DFT results

PBE gives BeZn3S4 (P3m1) (remark: doubtful; without LO-TO splitting) a highest zone-center phonon of 653 cm-1.